Computed values

Q: What does HSE06 with spin-orbit coupling where it matters, over all directions give for AgCd2GaSe4 (space group Cm)?
A: The electron effective mass is 0.13 m₀.

Task: estimate the Boltzmann equation in the hybrid HSE06 result for AlCrO<sub>3</sub> (space group R-3) (temperature: 300) (remark: without scattering by spins).
Answer: orientation-averaged phonon thermal conductivity at 300 K calculated with the HSE06 hybrid functional 32.36 W m-1 K-1, smallest eigenvalue of κ<sub>lat</sub> (HSE06, phonon BTE, T = 300 K) 31.79 W m-1 K-1 and κ<sub>L</sub> anisotropy (max/min) at 300 K from the HSE06 phonon BTE 1.05